Computed values

1. MgSc2C2 (space group P-6m2), (0001) plane strained biaxially by +0.5%: HSE06 hybrid DFT computed E_gap 0.70 eV